AM05 run on Sc3ZnO (space group Pm-3m) finished: density of electronic states g(E) within roughly 0.4 eV on either side of the Fermi level = 0.475 states/eV per atom